{"compound": "CrTiN₂", "space_group": "P4/mmm, no. 123", "method": "GGA-PBEsol", "near-Fermi-level density of states (DOS, window half-width ≈ 0.4 eV) [states/eV per atom]": 0.456, "spin polarization P close to the Fermi level [%]": 12.31, "maximum site-projected spin moment [Bohr magnetons]": 2.261}
{"compound": "Ga4P2AsSb", "space_group": "Cm", "method": "PET-OMAD-S (machine-learned potential)", "G_H [GPa]": 36.69, "VRH Young's modulus [GPa]": 92.81}
{"compound": "PtMnSe₂", "space_group": "Pmma, no. 51", "method": "PET-OMat-S (machine-learned potential)", "remark": "doubtful: it relaxed to a cell whose proportions differ from the given one's by over 8%", "G_H [GPa]": 13.71, "VRH Young's modulus [GPa]": 37.08, "maximum phonon frequency at Γ (simulation cell) [cm^-1]": 247.3}
{"compound": "boron nitride", "system": "2D form, two layers, parallel, N over N", "method": "rev-vdW-DF2", "unit-cell edge length a [Å]": 2.509, "mean nearest-neighbour distance [Å]": 1.449, "thickness d from the bottommost to the topmost atom [Å]": 3.560, "centre-to-centre interlayer spacing [Å]": 3.559}